First-principles data

## cubic diamond (carbon), defect pair of a substitutional B dopant and a substitutional Al dopant (B<sub>C</sub>–Al<sub>C</sub>), net charge +1, electron spin 1/2, roughly Cs local symmetry
PBEsol on HSE06 geometries results
remark: probably depends on the cell's size
integrated spin density summed over all Al sites: 0.04 electrons
integrated spin density summed over all B sites: 0.01 electrons
integrated spin density summed over all C sites: 0.95 electrons